First-principles data

At the r2SCAN+rVV10 level, PrTbTe2 (space group R-3m) (remark: 4f moments left out) shows a magnetic moment per atom of 0.00 Bohr magnetons per atom.
At the r2SCAN+U level, RhCrBi<sub>2</sub>O<sub>6</sub> (space group R3, rhombohedral) shows a V/N of 12.2 Å^3/atom.
At the r2SCAN meta-GGA level, Ag3Sc2V3O12 (space group Ia-3d) shows a G of 30 GPa and a Young modulus of 81 GPa.
According to r2SCAN meta-GGA, BiLaO<sub>2</sub>Se (space group Cmcm, orthorhombic) has a bulk modulus B of 80 GPa.
According to r2SCAN meta-GGA, CuLa<sub>3</sub>N<sub>3</sub> (space group P4/mmm, tetragonal) has a theoretical density of 6.95 g/cm^3, a decomposition energy ΔE<sub>d</sub> (compound minus competing phases) of 25 meV per atom and a total DOS at the Fermi energy of 0.20 per eV per atom.
According to r2SCAN meta-GGA, SmAcBe2O5 (space group P21/c) has a V/N of 11.6 Å^3/atom.
At the r2SCAN meta-GGA level, the (10-14) surface plane of ordered Hf<sub>2</sub>In<sub>0.5</sub>Ga<sub>0.5</sub>C (space group R3m, rhombohedral) shows a surface energy γ of 1.66 J/m².
At the r2SCAN+U level, Mg2VWO6 (space group P1) shows a heat of formation of -2.59 eV/atom.
According to r2SCAN+rVV10, Hg<sub>3</sub>SeS<sub>2</sub> (space group P4<sub>2</sub>/mnm, tetragonal) has a magnetic moment per atom of 0.00 Bohr magnetons per atom.
According to r2SCAN+U, the (10-17) surface plane of VMg<sub>4</sub>O<sub>5</sub> (space group R-3m, rhombohedral) has a surface energy γ of 1.42 J/m².
According to rev-vdW-DF2, GaPt<sub>2</sub>Se<sub>2</sub> (space group P6<sub>3</sub>/mmc, hexagonal) has a calculated E<sub>g</sub> of 0.00 eV.
At the r2SCAN+rVV10 level, V<sub>7</sub>SbO<sub>20</sub> (space group P1, triclinic) shows a low-frequency dielectric constant of 32.1.
According to r2SCAN meta-GGA, the (0001) surface plane of MgSi<sub>8</sub>C<sub>8</sub> (space group R-3m, rhombohedral) has a surface energy γ of 2.02 J/m².
According to HSE06 hybrid DFT, Pt<sub>2</sub>Pd<sub>3</sub>K<sub>4</sub>Cs<sub>6</sub>C<sub>10</sub> (space group C2/m, monoclinic) has a calculated E<sub>g</sub> of 2.24 eV.
At the r2SCAN+rVV10 level, Si2(CN2)N2 (space group Cc) shows a V/N of 12.7 Å^3/atom.
At the HSE06 hybrid DFT level, BeZnO<sub>2</sub> (space group P4<sub>1</sub>2<sub>1</sub>2, tetragonal) shows a calculated minimum vertical gap between the valence and conduction bands of 4.62 eV.
According to r2SCAN+rVV10, BeKP (space group Pnma, orthorhombic) (temperature: 300) has a lattice thermal conductivity along [001] at 300 K obtained by solving the BTE with r2SCAN force constants of 1.44 W m-1 K-1.
According to HSEsol, Ga<sub>3</sub>AsP<sub>3</sub>H<sub>3</sub> (space group Cmc2<sub>1</sub>, orthorhombic) has an ion-clamped dielectric constant of 7.63, a lowest optical phonon frequency at Γ of 72 cm^-1 and a highest phonon frequency at Γ with the non-analytical term correction of 2407 cm^-1.
At the r2SCAN+rVV10 level, ordered BeInAlSe<sub>0.5</sub>S<sub>3.5</sub> (space group P1, triclinic) shows a theoretical density of 3.44 g/cm^3, a decomposition energy ΔE<sub>d</sub> (compound minus competing phases) of 32 meV per atom and a cohesion energy of 4.24 eV/atom.
According to r2SCAN meta-GGA, HfPa (space group P4/mmm, tetragonal) has a theoretical density of 14.25 g/cm^3, a decomposition energy ΔE<sub>d</sub> (compound minus competing phases) of 142 meV per atom, a cohesion energy of 6.23 eV/atom and a total DOS at the Fermi energy of 1.61 per eV per atom.
According to r2SCAN meta-GGA, Tl<sub>6</sub>Ge<sub>2</sub>O<sub>7</sub> (space group P-3, trigonal) has a heat of formation of -1.23 eV/atom.
According to r2SCAN meta-GGA, ordered AgW<sub>0.5</sub>Mo<sub>0.5</sub>O<sub>3</sub> (space group Fm-3m, cubic) has a width of the transparency window above the lowest plasmon of 0.00 eV, a width of the spectral range with hyperbolic behavior of 0.00 eV, a C*<sub>ab</sub> of 29, a L* colour parameter of 38, a red–green coordinate a* of 25 and a b* component in CIE L*a*b* color space of -15.
At the r2SCAN meta-GGA level, Sc<sub>2</sub>ErLaO<sub>6</sub> (space group Pmc2<sub>1</sub>, orthorhombic) shows a G of 86 GPa and a Young modulus of 222 GPa.
According to r2SCAN meta-GGA, the (110) surface plane of CuPtNiFe (space group Pmmm, orthorhombic) has a surface energy γ of 2.13 J/m².